Simulation summary

compound & symmetry & case & functional & result \\
\hline
Pt2In3 & P-3m1 & (0001) slab, film thickness 11.1 Å & DFT (r2SCAN) & density of states within about 0.2 eV of the Fermi level 0.308 states/eV per atom \\
α-V2O5 & Pmmn & Mn substituting for V, 1 in 8 & DFT (PBEsol) & net spin moment of the cell 2 μB; largest spin moment on one atom 1.351 μB \\
GdNi4Si & Cmmm & - & PBEsol+SOC & density of states within about 0.4 eV of the Fermi level 0.623 states/eV per atom; largest spin moment on one atom 6.753 μB; largest orbital moment on one atom, in size 0.039 μB \\
Zr6AuGa & Pm-3 & Al substituting for Ga, 1 in 4 & DFT (PBEsol) & density of states within about 0.4 eV of the Fermi level 0.892 states/eV per atom \\